Simulation summary

Within DFT (r2SCAN), K2NaAlP2 [Ibam] is found to have a shear modulus of 18 GPa and a Young's modulus of 45 GPa.

Within r2SCAN+rVV10, CuInSiTe4 [I-4] is found to have a shear modulus of 21 GPa and a Young's modulus of 53 GPa.

Within DFT (r2SCAN), MgBa₂Si₂O₇ [P-42₁m] is found to have a shear modulus of 44 GPa and a Young's modulus of 113 GPa.

Ba(N3)Cl [P21/m] was studied in DFT (r2SCAN), where its shear modulus equals 19 GPa and its Young's modulus equals 49 GPa.

BaCdS2 [Pnma] was studied in r2SCAN+rVV10, where its shear modulus equals 23 GPa and its Young's modulus equals 60 GPa.

Ta₂MgSr₃O₉ [P-3m1] was studied in DFT (r2SCAN), where its shear modulus equals 95 GPa and its Young's modulus equals 236 GPa.

Within DFT-PBEsol, V3Co3Ga2 [Pn-3m] is found to have a shear modulus of 89 GPa and a Young's modulus of 235 GPa.

Ti₅ON₄ [Immm] was studied in DFT (r2SCAN), where its shear modulus equals 174 GPa and its Young's modulus equals 432 GPa.

Within DFT (r2SCAN), CuTi₂Si₄ [Cmcm] is found to have a shear modulus of 109 GPa and a Young's modulus of 259 GPa.

Within DFT (r2SCAN), ZnIr₂Ta [I4/mmm] is found to have a shear modulus of 113 GPa and a Young's modulus of 298 GPa.

Within DFT (r2SCAN), Co₈Fe [I4/mmm] is found to have a shear modulus of 109 GPa and a Young's modulus of 277 GPa.

In₃AgSb₂Te₂ [P-4m2] was studied in DFT (r2SCAN), where its shear modulus equals 18 GPa and its Young's modulus equals 46 GPa.

GaCuSeS [Cc] was studied in DFT (r2SCAN), where its shear modulus equals 36 GPa and its Young's modulus equals 93 GPa.

Within r2SCAN+rVV10, InNi₂Y [Pmma] is found to have a shear modulus of 50 GPa and a Young's modulus of 128 GPa.

Within DFT (r2SCAN), Ba4Ga3Si [Pmm2] is found to have a shear modulus of 15.4 GPa and a Young's modulus of 38 GPa.

Within DFT (r2SCAN), Ga₄Ir₄Ba₃ [I-43m] is found to have a shear modulus of 34 GPa and a Young's modulus of 92.2 GPa.